First-principles data

Q: What does HSE give for tetragonal Be4Si3P2Se3 in P-4m2?
A: The complexity factor of the electrons in HSE06 is 1.7, the electron mass in HSE06, in the lightest direction is 0.23 mₑ, the electron mass in HSE06, in the heaviest direction is 5.47 mₑ, the least vertical distance from the electrons' band to the next, near its edge, in HSE06 is 0.56 eV, the assured complexity factor of the electrons in HSE06 is 1.7 and the assured density-of-states mass of the electrons in HSE06 is 0.48 mₑ.

Q: What does HSE give for trigonal ScAlCO in P3m1?
A: The complexity factor of the electrons in HSE06 is 7, the electron mass in HSE06, in the lightest direction is 0.41 mₑ, the electron mass in HSE06, in the heaviest direction is 3.36 mₑ, the assured complexity factor of the electrons in HSE06 is 7, the assured density-of-states mass of the electrons in HSE06 is 2.11 mₑ and the least vertical distance from the electrons' band to the next, near its edge, in HSE06, up to 5 eV is 3.18 eV.

Q: What does HSE give for YIn11N12 in P3m1?
A: The complexity factor of the electrons in HSE06 is 0.7, the electron mass in HSE06, in the lightest direction is 0.10 mₑ, the electron mass in HSE06, in the heaviest direction is 0.13 mₑ, the least vertical distance from the electrons' band to the next, near its edge, in HSE06 is 0.58 eV, the assured complexity factor of the electrons in HSE06 is 0.7 and the assured density-of-states mass of the electrons in HSE06 is 0.09 mₑ.

Task: estimate the HSE result for tetragonal Be3SiAs2Se2 in P-4m2.
Answer: complexity factor of the electrons in HSE06 2.1, electron mass in HSE06, in the lightest direction 0.30 mₑ, electron mass in HSE06, in the heaviest direction 23.03 mₑ, least vertical distance from the electrons' band to the next, near its edge, in HSE06 0.11 eV, assured complexity factor of the electrons in HSE06 2.1 and assured density-of-states mass of the electrons in HSE06 0.59 mₑ

Task: estimate the HSE result for rhombohedral Ca2HfSnN4 in R-3m.
Answer: complexity factor of the electrons in HSE06 4.2, electron mass in HSE06, in the lightest direction 0.40 mₑ, electron mass in HSE06, in the heaviest direction 0.84 mₑ, least vertical distance from the electrons' band to the next, near its edge, in HSE06 2.07 eV, assured complexity factor of the electrons in HSE06 4.2 and assured density-of-states mass of the electrons in HSE06 1.27 mₑ

Q: What does HSE give for rhombohedral Ag8SF6 in R-3?
A: The complexity factor of the electrons in HSE06 is 1, the electron mass in HSE06, in the lightest direction is 0.39 mₑ, the electron mass in HSE06, in the heaviest direction is 0.42 mₑ, the least vertical distance from the electrons' band to the next, near its edge, in HSE06 is 2.71 eV, the assured complexity factor of the electrons in HSE06 is 1 and the assured density-of-states mass of the electrons in HSE06 is 0.40 mₑ.

Q: What does HSE give for Be4SiAs2Se3 in I-4m2?
A: The complexity factor of the electrons in HSE06 is 2, the electron mass in HSE06, in the lightest direction is 0.23 mₑ, the electron mass in HSE06, in the heaviest direction is 7.14 mₑ, the least vertical distance from the electrons' band to the next, near its edge, in HSE06 is 0.36 eV, the assured complexity factor of the electrons in HSE06 is 2 and the assured density-of-states mass of the electrons in HSE06 is 0.54 mₑ.

Q: What does HSE give for In3AsSe3 in Cm?
A: The complexity factor of the electrons in HSE06 is 1, the electron mass in HSE06, in the lightest direction is 0.10 mₑ, the electron mass in HSE06, in the heaviest direction is 0.16 mₑ, the least vertical distance from the electrons' band to the next, near its edge, in HSE06 is 1.03 eV, the assured complexity factor of the electrons in HSE06 is 1 and the assured density-of-states mass of the electrons in HSE06 is 0.12 mₑ.